First-principles data

1. WCr (Imma), (0 0 1) face, 17.0 Å slab: r²SCAN+rVV10 density of states within about 0.2 eV of the Fermi energy 0.626 states/eV per atom